scandium aluminum indium nitride (Sc3AlIn2N6) in Pmm2 by PBEsol (remark: doubtful) → electron effective mass m* 0.44 m_e
SiSeS in I2_12_12_1 by SevenNet-l3i5+D3(BJ) (machine-learned potential) → Debye temperature from elastic wave velocities 272.2 K
GeSiO4 in P-421m by PBE → volume per atom 8.8 Å³/atom
lanthanum yttrium niobium oxide (LaYNb2O8) in C2, La_Nb^{0} (site 2 of 2), relative to the pure elements, supercell of 24 atoms by PBE (remark: doubtful) → formation enthalpy 3.88 eV
Ta4InTe4Se4 in F-43m, (001)-oriented surface, 16.5 Å thick by r2SCAN → E_surf 0.18 J/m²
alpha-WC, O_C, substituted fraction x = 1/18 by r2SCAN+rVV10 → energy of substitution -1.92 eV
Pb5S3Se2 in Immm, (010)-oriented surface, 6.1 Å thick by TPSS (remark: doubtful: it includes the strain energy of another functional's geometry) → E_surf 0.11 J/m²
scandium aluminum gallium nitride (ScAlGaN3) in C2/c by PBE → calculated Eg (direct) 2.255 eV
Sn2GeSi in R3m by PBEsol → E_f 0.09 eV atom⁻¹
BiSb3Se3Te3 in Cm, P_Se (next to 3 Bi and 3 Sb), substituted fraction x = 1/9 by r2SCAN+rVV10 (remark: doubtful) → total spin magnetic moment of the cell 0.254 μB, maximum local spin moment 0.013 μB
tin copper oxide (SnCuO2), Sb_Cu in a sheet, doped with 25% antimony by PBE (remark: doubtful: the average over energy may be far from the value at the Fermi level itself, and can even change the other way) → DOS within ~0.4 eV of EF 0.177 states/eV per atom
zirconium tungsten nitride (ZrWN2) in P-6 by PBEsol → E_f -1.24 eV atom⁻¹
C14 HfAl2, Zr_Hf, substituted fraction x = 1/12 by PBEsol → DOS within ~0.4 eV of EF 0.358 states/eV per atom
In2PAs in Pmn2_1 by PBE → E_f -0.25 eV atom⁻¹
TiPd2Ag in Pmmn by MACE-MPA-0 (machine-learned potential) (remark: without LO-TO splitting) → highest optical phonon frequency at Γ 216 1/cm
SnF4 in I4/mmm, sheet, 2 layers by PBE+D3(BJ) → energy of cleavage 0.31 J/m²